{"formula": "InSb0.5As0.5/InSb0.625As0.375 heterojunction grown on In0.5625Al0.4375Sb(001)", "xc": "HSE06 + spin-orbit coupling", "remark": "a layer has next to no gap", "electron barrier from the first layer into the second [eV]": 0.028, "hole barrier from the first layer into the second [eV]": -0.057, "calculated first layer's gap [eV]": -0.005, "calculated second layer's gap [eV]": -0.034}
{"formula": "La0.5Y0.5Sc0.75In0.25O3/LaInO3 heterojunction grown on La0.5Y0.5Sc0.75In0.25O3(001)", "xc": "a dielectric-dependent hybrid + spin-orbit coupling", "remark": "this method failed a lab check: barrier for electrons", "electron barrier from the first layer into the second [eV]": -1.334}